Simulation summary

Crystal; Symmetry; Case; Method; Remark; Result
rhombohedral YOF; R-3m; Zr on Y's site; r²SCAN with HSE06 band edges; -; "transition level above valence band (-2/-3) 6.56 eV; transition level below conduction band (-2/-3) 0.08 eV"
Hf3GeO8; P-43m; substitutional Sb on the Ge site (Sb_Ge); r²SCAN with HSE06 band edges; further charges may be stable; emission width at 300 K (hole capture at charge -1) 0.71 eV